According to r²SCAN+SOC, hole transport in perovskite calcium hafnium sulfide has a Seebeck coefficient at 300 K (doping 1e+18 per cm³) of 418 μV/K, a Seebeck coefficient at 300 K (doping 1e+19 per cm³) of 231 μV/K, a Seebeck coefficient at 300 K (doping 1e+20 per cm³) of 101 μV/K and a Seebeck coefficient at 300 K (doping 1e+21 per cm³) of 57 μV/K.
According to r²SCAN+rVV10, K6MnS4 (P63mc) (temperature: 300 K) has a cubic forces at classical thermal displacements percent of harmonic of 26, a four phonon percent of heat carrying phonons scattering of 8 and a tunnelling percent of conductivity of 17.